O-vacancy–H complex near the interface of SiO$_{2}$ on the basal polar faces of 4H-SiC, 2.6 Å into the amorphous SiO$_{2}$ from interface 1, the Si face (0001) of 4H-SiC against SiO$_{2}$ by DFT (r2SCAN) (remark: one site in one model; the passivant doesn't stay bonded at the defect; the same calculation in HSE06 missed its lab check) => Fermi level above the 4H-SiC VBM at which charge states +1 and 0 have equal formation energy 0.88 eV, Fermi level above the 4H-SiC VBM at which charge states 0 and -1 have equal formation energy 2.12 eV